{"compound": "Li4Cr5F30", "space_group": "P-1, #2", "method": "r²SCAN+U+rVV10", "remark": "the magnetic order is undecided", "largest local moment [Bohr magnetons]": 0.87, "magnetization [T]": 0.11, "E(lowest non-FM order) − E(FM) [meV per magnetic atom]": 1}
{"compound": "Li2MgO2", "space_group": "P-3m1", "system": "neutral O vacancy, O-rich", "method": "r²SCAN", "formation enthalpy [eV]": 7.35}
{"compound": "Sr2Sc2GeO3", "space_group": "P4/nmm, #129", "method": "r²SCAN", "bulk modulus B0 [GPa]": 76}
{"compound": "Cu3Sc2GaO6", "space_group": "P6322, #182", "method": "r²SCAN", "formation energy from the elements [eV atom⁻¹]": -2.20}
{"compound": "Ti4TaTe4", "space_group": "I4/m, #87", "method": "r²SCAN", "elastic shear modulus [GPa]": 33, "Young modulus [GPa]": 80}
{"compound": "wolframite-type GaNbO4", "system": "(010) facet", "method": "r²SCAN", "E_surf [J m⁻²]": 0.84}
{"compound": "Fe4CoGa4", "space_group": "I4/mmm, #139", "method": "r²SCAN", "cell volume per atom [Å3/atom]": 12.9}
{"compound": "FeSb8(BF4)7F36", "space_group": "Pm", "method": "r²SCAN+rVV10", "theoretical band-gap energy [eV]": 1.09}
{"compound": "La4CrHfRu2O12", "space_group": "P21/c, #14", "system": "(010) facet", "method": "r²SCAN", "E_surf [J m⁻²]": 1.35}
{"compound": "Sc30Si19", "space_group": "P-31m, #162", "method": "r²SCAN", "cell volume per atom [Å3/atom]": 19.6}
{"compound": "Fe7Co9", "space_group": "Pm-3m, #221", "system": "dilute Cu dopant", "method": "r²SCAN", "enthalpy of dissolution per Cu atom [eV]": 0.18, "enthalpy of dissolution per Cu atom at saturation [eV]": 0.18, "change in crystal volume on incorporating a single copper impurity [Å^3]": -0.1, "excess of the dissolution enthalpy at saturation over its element-referenced value [eV]": 0.00}
{"compound": "LiAsTeO6", "space_group": "P321, #150", "method": "HSE", "theoretical band-gap energy [eV]": 3.70}
{"compound": "Mg5HfNb5O18(BO3)", "space_group": "Cc, #9", "system": "spin-restricted", "method": "r²SCANh", "cell volume per atom [Å3/atom]": 13.1}
{"compound": "Cd5ZnO6", "space_group": "C2/m, #12", "system": "(11-1) facet", "method": "r²SCAN", "E_surf [J m⁻²]": 1.05}
{"compound": "TiNbN2", "space_group": "C2/m, #12", "system": "(201) facet", "method": "r²SCAN", "work function [eV]": 2.81}
{"compound": "CaHf4CN4", "space_group": "R-3m, #166", "method": "GGA-PBEsol", "cell volume per atom [Å3/atom]": 12.1}
{"compound": "Ag14In6Ga7IrO28", "space_group": "P-3, #147", "method": "r²SCANh", "cell volume per atom [Å3/atom]": 13.1}
{"compound": "Ni2B", "space_group": "Cmce", "system": "(112) surface, no spin", "method": "r²SCAN", "work function [eV]": 5.10}
{"compound": "Cs3Ga3Te2S4", "space_group": "C2/c, #15", "system": "(11-1) facet", "method": "r²SCAN", "E_surf [J m⁻²]": 0.17}
{"compound": "TiW3", "space_group": "Cmcm", "method": "r²SCAN", "crystallographic density Dx [g cm⁻³]": 15.75, "formation energy ΔEcp relative to the most competing phases [meV/atom]": 54, "crystal binding energy relative to isolated atoms [eV atom⁻¹]": 7.17, "DOS at the Fermi level [per eV per atom]": 0.90}
{"compound": "Li3Sr2Bi", "space_group": "R-3m, #166", "system": "(21-31) facet", "method": "r²SCAN+rVV10", "E_surf [J m⁻²]": 0.51}
{"compound": "Ni3CoTe8", "space_group": "R-3m", "system": "(11-23) surface, no spin", "method": "r²SCAN", "E_surf [J m⁻²]": 0.44}
{"compound": "Sc3Al", "space_group": "Pm-3m, #221", "method": "r²SCAN", "cell volume per atom [Å3/atom]": 21.9}
{"compound": "Zr4InN", "space_group": "P2/m, #10", "system": "neutral N-site vacancy", "method": "r²SCAN", "change in net spin moment caused by a single vacancy [Bohr magnetons]": 0.00}